GaN, F at an interstitial site, q = -1, defect density 1×10²⁰ cm⁻³, without phonon-carrier scattering
functional: HSE06 (partly with r2SCAN force constants) + T-matrix and Boltzmann transport
remark: the same calculation in r2SCAN missed its lab check on dopants that give free carriers; the defect's scattering is probably a little low
average rate of phonon scattering by defects at 1 THz from bond-stiffness changes alone: 0.051 ns⁻¹
average rate of phonon scattering by defects at 1.5 THz from bond-stiffness changes alone: 0.25 ns⁻¹
average rate of phonon scattering by defects at 2 THz from bond-stiffness changes alone: 0.75 ns⁻¹
average rate of phonon scattering by defects at 3 THz from bond-stiffness changes alone: 3.4 ns⁻¹
average rate of phonon scattering by defects at 4 THz from bond-stiffness changes alone: 12 ns⁻¹
average rate of phonon scattering by defects at 6 THz from bond-stiffness changes alone: 28 ns⁻¹

gas-phase reaction ZnH(tBu) → ZnH + tBu
functional: ωB97M(2)//PBE0-D3(BJ)
remark: the same calculation in ωB97M-V missed its lab check
reaction enthalpy for bond cleavage at 298 K: 259.0 kJ mol⁻¹

CrB-type TaB
functional: optB88-vdW//rev-vdW-DF2
remark: not checked against measurements
harmonic formation enthalpy at 298 K: -0.774 eV per atom

LaRhIn (P6̄2m), r²SCAN geometry
functional: r2SCAN + spin-orbit coupling
ballistic-limit conductance per cross-sectional area, current crossing the (0001) plane: 0.502 ×10¹⁵ S/m²
ballistic-limit conductance per cross-sectional area, current crossing the (101̄0) plane: 0.333 ×10¹⁵ S/m²
ballistic-limit conductance per cross-sectional area, current crossing the (112̄0) plane: 0.338 ×10¹⁵ S/m²
ballistic-limit conductance per cross-sectional area, current crossing the (101̄1) plane: 0.488 ×10¹⁵ S/m²

antipolar orthorhombic (Pbca) Hf0.5Zr0.5O2 with Si on 6.25% of the cation sites, clamped to the polar phase's (111) plane at -3% biaxial strain, in its own lowest orientation, one quasi-random Hf15Zr15Si2O64 cell
functional: r²SCAN
remark: not checked against measurements
computed band gap (counting any defect levels): 4.19 eV

Gd/Ta co-substituted Pca2₁ HfO₂ (Gd on 12.5% of cation sites, Ta on 12.5% of cation sites), no applied stress, one quasirandom Hf₂₄Gd₄Ta₄O₆₄ supercell, single-domain homogeneous reversal by way of the T phase (P4_2/nmc)
functional: PBEsol
remark: the same calculation in r2SCAN+rVV10 missed its lab check; real films switch at far lower fields
intrinsic coercive field for forward switching, from the steepest slope of the energy path: 11.6 MV/cm
backward intrinsic coercive field (maximum-slope estimate from the switching path): 13.6 MV/cm

BCC W(110)/BCC W(110) contact with a cubic (B1) TiN(001) interlayer 4 atomic layers thick, bottom-up layer order, 15:12:15 surface meshes in the common cell, largest strain 2.2%, in-plane misorientation of close-packed rows 8° between layers 1 and 2 and 8° between layers 2 and 3
functional: PBEsol
remark: the same calculation in r2SCAN missed its lab check; an idealized interface
interfacial adhesion energy of the top W on TiN: 2.67 J/m²

BCl₃ adsorbed on hydroxylated α-cristobalite SiO₂(101) with 4.9 single Si–OH groups per nm², not dissociated, surface concentration 0.61E14 cm-2
functional: RPBE-D3//r2SCAN+rVV10
remark: the same calculation in r2SCAN+rVV10 missed its lab check
E_ads (negative for stable adsorption): -0.40 eV

process e⁻ + C₂H₅F → CH₂F⁻ + CH₃ (DEA, gas phase), parent molecule: fluoroethane
functional: B2GP-PLYP-D3(BJ)//ωB97X-D3(BJ)
remark: not checked against measurements
thermodynamic threshold energy at 0 K: 3.73 eV

gas-phase ion-pair formation e⁻ + Ga(NMe2)2 → Ga(NMe2)⁺ + NMe2⁻ + e⁻
functional: PBE0-D3(BJ)//ωB97X-D3(BJ)
remark: not checked against measurements
thermodynamic threshold energy at 0 K: 7.89 eV

amorphous multicomponent oxide with In, Ga and Zn cations in a mole ratio of 4:1:1, O atom (bonded to 3 In and 1 Ga; 3.22 Å from the defect) at interstitial H (charge -1; as a hydroxyl; nearest metals Ga at 2.5 Å, Zn at 2.7 Å, In at 2.7 Å, Zn at 3.1 Å and In at 3.2 Å)
functional: r²SCAN
remark: such values missed their lab check; a learned potential made the glass; it may ionize in a larger cell; metals trap two of the electrons, and in HSE06 such forms are almost never as stable as charge +1
oxygen-17 quadrupolar coupling C_Q: -2.60 MHz
asymmetry parameter η of the electric field gradient tensor: 0.64

ZnO, defect pair of substitutional Sn on the Zn site and substitutional S on the O site, defect charge of +2
functional: r²SCAN
remark: such values missed their lab check
O 1s ΔBE (initial state, defective minus perfect crystal, 3-atom average at 2.4 Å from the defect center): 1.41 eV
initial-state O 1s core-level binding energy shift relative to the pristine crystal for an atom 3.4 Å from the defect center: 1.32 eV
O 1s ΔBE (initial state, defective minus perfect crystal, 3-atom average at 3.6 Å from the defect center): 0.68 eV

gaseous Sn(SiMe3)Cl3⁻, doublet, anion of: trichloro(trimethylsilyl)tin
functional: ωB97X-D3(BJ)
vibrational zero-point energy: 3.112 eV

the gas-phase dissociative ionization e⁻ + AlBr3(CO) → AlBr2(CO)⁺ + Br + 2 e⁻
functional: r2SCAN-D4//ωB97X-D3(BJ)
remark: not checked against measurements
thermodynamic threshold energy at 0 K: 11.26 eV

amorphous phase of Si₂N₂O, reaction Si-O + HF → Si-F + H-O of one molecule with one Si-O bond, one 1.63 Å bond screened for a low transition-state energy, first shell of attacked Si: 3 O and 1 N, of leaving O: 2 Si at 122° from the bond, results at the TS geometry
functional: r2SCAN+rVV10
remark: a learned potential made the glass; the attacked bond doesn't fully break
Bader atomic charge Q of the attacked silicon centre: 3.21 e
Bader charge q(O) of the leaving atom: -1.58 e
Bader charge of the molecule-derived F: -0.80 e
net atomic charge of the transferred H from Bader analysis: 0.71 e

gaseous SnCl2(NH2Me)
functional: PBE0-D3(BJ)
Sn-Cl internuclear separation (center-ligand): 2.422 Å
Sn-N internuclear separation (center-ligand): 2.351 Å
intrinsic atomic orbital partial charge on the central tin: 0.70 e
Q_Bader of the central Sn: 1.19 e

oxygen vacancy in amorphous indium–gallium–zinc oxide (In:Ga:Zn atomic ratio 3:2:1), 3-site average, 2 In + 2 Ga around O, EF = E_CBM, chemical potential from ½O₂
functional: HSE06
remark: a learned potential made the glass; not checked against measurements; some of its traps are shallow in r2SCAN, and may ionise in a larger cell
E_form, charge state 0: 3.49 eV

interstitial H near the interface of amorphous Al2O3 on amorphous InGaZnO4, 4.5 Å into the amorphous InGaZnO4 from interface 1, bonded to 1 O at charge +1, bonded to 1 Ga at charge -1
functional: r²SCAN
remark: one site in one model; shallow levels aren't counted; its depth differs with its charge
most stable charge state over the full EF range of the a-InGaZnO₄ bandgap: 1 e

a-InGaZnO₄ at a low density of 5.24 g/cm³, O atom (bonded to 2 Ga and 1 Zn; 3.31 Å from the defect) at an O vacancy (charge 0; the missing O was bonded to 2 In and 1 Zn; nearest metals In at 1.6 Å, In at 1.7 Å, Zn at 2.2 Å, Ga at 3.2 Å and Zn at 3.3 Å)
functional: r²SCAN
remark: not checked against measurements; a learned potential made the glass; with the core hole its sign may differ
initial-state O 1s binding energy relative to the average for oxygen in the defect-free film: 0.15 eV
initial-state oxygen 1s core-electron binding energy minus that of the same atom without the defect: 0.12 eV

transition state of the gas-phase reaction Hf(CH3O)(MeCp)2(CH3) + SiH(NH2)3 → HfH(CH3O)(MeCp)2 + Si(CH3)(NH2)3, singlet path; second reactant: a molecular model of a hydride on nitride; surface modeled: silicon nitride
functional: ωB97X-D3(BJ)
magnitude of the imaginary vibrational frequency: 91 cm^-1
r_Hf–Si (extra reactant–reactant bond): 3.16 Å
Mayer bond order (MBO) of the additional Hf–Si bond linking the reactants: 0.25
sum of Hirshfeld atomic charges Σq over the fragment from reactant 1: 0.20 e

TiSi2 (Fddd), free-standing 2.98 nm thick (001) film, with a the shortest axis and c the longest, 14 atomic layers, 300 K, current along [1-10]
functional: PBEsol on rescaled r2SCAN geometries
remark: not checked against measurements
width-normalised Sharvin conductance GSh/W: 18.1 G₀/nm
specific ballistic conductance Gb/A: 0.471 ×10¹⁵ S/m²
ratio of ballistic conductance per cross-sectional area to that of the bulk: 0.755
bulk-normalized conductivity (CRTA, same τ as bulk): 0.561

clean Co(0001), surface Co atom (bonded to 9 Co, and to 2 C of the adsorbate; 0.1 Å above the adsorbate-free surface's top heavy atom) beside intact adsorbed hexafluorobutadiene, coverage = 1.19/nm2
functional: PBEsol ΔSCF on r2SCAN+rVV10 geometries
remark: its lab check passed, but had no case like this; its calibration, in a metal, may not carry over; about the mean of a spin-split line
Co 2p3/2 XPS peak position on a Fermi-referenced binding-energy scale calibrated with one measured line: 778.49 eV

amorphous ternary oxide containing gallium and zinc in a mole ratio of 2 to 1, Ga atom (bonded to 4 O; 3.86 Å from the defect) at an O vacancy holding two H (charge 0; as two H on metals; the missing O was bonded to 3 Ga; nearest metals Ga at 1.9 Å, Ga at 2.0 Å, Ga at 2.4 Å, Ga at 3.3 Å and Ga at 3.4 Å)
functional: LAK on r2SCAN geometries
remark: such values missed their lab check; a learned potential made the glass
nuclear quadrupole coupling constant C_Q of ⁷¹Ga: -27.7 MHz

subsurface interstitial F under the Al/Co-terminated CoAl(110) surface, 1.5 F atoms/nm², most stable site 2.15 to 4.3 Å deep
functional: rev-vdW-DF2
greatest distance moved by a host atom: 0.46 Å
host deformation energy: 2.01 eV